Compound	Space group	Case	Functional	Remark	Result	lab value
trigonal ordered Sn₀.₇₅Si₀.₂₅	P3m1	-	PBE+D3(BJ)	-	DOS within ~0.2 eV of E_F 0.088 states/eV per atom	-
Hf₃Se₇TeZr	-	freestanding sheet	MACE-MPA-0 (machine-learned potential)	-	ΔH_f -1.30 eV per atom	-
hexagonal S₄TaW	P6̄m2	-	optB88-vdW	-	DOS within ~0.4 eV of E_F 0.349 states/eV per atom	-
orthorhombic O₅TaV	Pmn2₁	(100) surface, 3.8-Å-thick slab	HSEsol	-	calculated direct band gap 3.714 eV	-
magnesium (Mg)	-	(101̄1)-cut slab, thickness ~11 Å, Li replacing the outermost Mg atoms	DFT (PBE)	-	DOS within ~0.2 eV of E_F 0.455 states/eV per atom	-
monoclinic LaTaO4	P21/c	-	SevenNet-0 (machine-learned potential)	-	ΔH_f -3.30 eV per atom	-
monoclinic ordered Sc₀.₂₅Al₀.₇₅N	Cm	(010) surface, 4.8-Å-thick slab	SevenNet-l3i5+D3(BJ) (machine-learned potential)	-	surface energy 2.21 J/m²	-
InCu3O2	R-3m	-	DFT (PBEsol)	-	elastic tensor component C33 87.89 GPa; elastic tensor component C44 4.44 GPa	-
monoclinic BaS₃Se	P2₁/m	(100) surface, 16.3-Å-thick slab	PBE+D3	-	ionization energy 4.78 eV	-
NaLiTa2O6	R3	-	DFT (PBE)	doubtful: it includes the strain energy of another functional's geometry	ΔH_f -2.66 eV per atom	-
trigonal IMgPZn	P3m1	(112̄0) surface, 4.3-Å-thick slab	hybrid DFT (HSE06)	-	calculated direct band gap 3.295 eV	-
WZ aluminum arsenide	-	(101̄0) surface, 3.4-Å-thick slab	RPBE	-	ionization energy 5.52 eV	AlAs (F-43m): ionisation energy = 6 eV
trigonal CdMgS₄Zn₂	P3m1	(112̄0) surface, 5.9-Å-thick slab	DFT (PBEsol)	-	ionization energy 6.22 eV	-
chromium monotelluride (CrTe)	-	(101̄0)-cut slab, thickness ~10 Å, S replacing the outermost Te atoms	hybrid DFT (HSE06)	-	calculated energy band gap 0.00 eV	-
tetragonal NiPtSi	I4̄m2	neutral nickel-on-silicon antisite, 24 atoms per supercell	DFT (PBE)	-	DOS within ~0.4 eV of E_F 0.547 states/eV per atom	-
orthorhombic B₅N₂P₃	Imm2	(010) surface, 14.8-Å-thick slab	PBE+D3(BJ)	-	vacuum work function 5.15 eV	-
cubic CaF₈Mg₃	Pm3̄m	-	DFT (PBEsol)	-	calculated energy band gap 6.17 eV	-
C40 niobium disilicide	P6₄22	(0001) surface, 17.5-Å-thick slab	DFT-LDA	doubtful: it includes the strain energy of another functional's geometry	surface energy 2.62 J/m²	-
monoclinic lithium chromium oxide (LiCrO₂)	C2/m	fluorine-on-oxygen substitution, site fraction 1/16	r2SCAN0	-	calculated largest energy gap near the Fermi level 2.471 eV; calculated energy separation between the highest filled and lowest empty states 1.820 eV; total spin magnetic moment of the cell 1 Bohr magnetons; maximum spin magnetic moment on a single atom 2.748 Bohr magnetons	-
monoclinic O₁₄Os₃Sn₁₅	Cm	neutral missing tin atom (site 5 of 11), 32-atom supercell, referenced to the pure elements	r2SCAN+D3(BJ)-ATM	doubtful: it includes the strain energy of another functional's geometry	formation energy E_f 5.07 eV	-
pyrite-type copper disulfide	-	neutral missing copper atom, 24 atoms per supercell	DFT (PBE)	-	DOS within ~0.4 eV of E_F 0.502 states/eV per atom	-
kesterite CZTSe	I4̄	indium-on-tin substitution, site fraction 1/4	DFT (PBEsol)	-	substitution energy E_sub -0.32 eV	-
tin monophosphide (SnP)	-	(100)-cut slab, thickness ~12 Å, Ge replacing the outermost Sn atoms	DFT (PBEsol)	-	average nearest-neighbor distance 2.502 Å; height difference Δz between the highest and lowest atoms 9.254 Å; distance from a substituent to the closest unsubstituted atom of the slab 2.385 Å	-
tetragonal CGeSi₂	P4̄m2	-	DFT (PBE)	doubtful: the cell and its end members may not have kept one structure	alloy formation enthalpy from the F4̄3m parent compounds SiC and SiGe 428.8 meV per atom	-